Task: estimate the PBEsol result for the band of the O-H stretch of OH bonded to Si (one mode per cell) at the reacting site after the step Al-O-H* + HfCl4 → Al-O-HfCl3* + HCl (earlier: AlMe3 monomer binds at O-H and loses Me as CH4, then H2O replaces the grafted group's Me with OH, releasing CH4 (twice)) on (101) surface of α-cristobalite SiO2 with 4.9 Q³ silanols/nm² (1.6 nm² per periodic cell) (remark: the product may have lower forms).
Answer: mean length of the stretching bonds 0.975 Å

Q: What does rev-vdW-DF2 give for the band of the Si-H stretch of SiH bonded to three Si (one mode per cell) at the reacting site after the step SiH3Cl(g) → SiH2Cl* + H* (at neighbouring atoms of two dimers in one row (bare Si and bare Ge)) on clean Si(001)-2×1 (2.4 nm² cell) (remark: the product may have lower forms)?
A: The mean length of the stretching bonds is 1.507 Å.

Q: What does PBEsol give for the band of the O-H stretch of OH bonded to two Hf (one mode per cell) at the reacting site before the step O-H* + O-MoO2Cl* → (O)2MoO2* + HCl (earlier: MoO2Cl2 binds at O-H and loses Cl as HCl) on hydroxylated monoclinic HfO2(001), with 7.6 bridging OH per nm² (1.1 nm² cell)?
A: The mean length of the stretching bonds is 0.970 Å.

Task: estimate the PBEsol result for the band of the symmetric C-H stretch of CH3 bonded to Pt (3 modes per cell) at the reacting site after the step Pt(MeCp)Me3 → C9H15Pt* + H* (Pt(MeCp)Me3 dissociates at a C-H bond of the ring's methyl) on Ru(0001), with a quarter layer of O in hcp hollows (2×2) (1.0 nm² cell) (remark: the product may have lower forms).
Answer: mean length of the stretching bonds 1.103 Å